{"formula": "Cu3V4S8", "sg": "Cm, No. 8", "xc": "DFT (r2SCAN)", "magnetic moment [μB/atom]": 0.47}
{"formula": "Ba2YCu4O8", "sg": "Cmmm", "xc": "DFT (r2SCAN)", "magnetic moment [μB/atom]": 0.00}
{"formula": "Co2AlO4", "sg": "Imma", "xc": "r²SCAN+U", "magnetic moment [μB/atom]": 0.00}
{"formula": "K3GdV2O8", "sg": "P21/m, No. 11", "xc": "DFT (r2SCAN)", "magnetic moment [μB/atom]": 0.50}
{"formula": "GdZnPO", "sg": "R-3m, No. 166", "xc": "DFT (r2SCAN)", "magnetic moment [μB/atom]": 0.00}
{"formula": "cobalt niobate", "sg": "Pbcn, No. 60", "xc": "r²SCAN+U", "magnetic moment [μB/atom]": 0.33}
{"formula": "La2ZnCoO6", "sg": "R-3", "xc": "r²SCAN+U", "magnetic moment [μB/atom]": 0.00}
{"formula": "Ca3RuO6", "sg": "R-3, No. 148", "xc": "DFT (r2SCAN)", "magnetic moment [μB/atom]": 0.20}
{"formula": "CsNiI3", "sg": "P63/mmc, No. 194", "xc": "r²SCAN+U+rVV10", "magnetic moment [μB/atom]": 0.00}
{"formula": "NaCeSe2", "sg": "R-3m, No. 166", "xc": "r²SCAN+rVV10", "magnetic moment [μB/atom]": 0.25}
{"formula": "chromium niobate", "sg": "C2/m, No. 12", "xc": "r²SCAN+U", "magnetic moment [μB/atom]": 0.00}
{"formula": "SrNiP2O7", "sg": "P21/c, No. 14", "xc": "r²SCAN+U", "magnetic moment [μB/atom]": 0.00}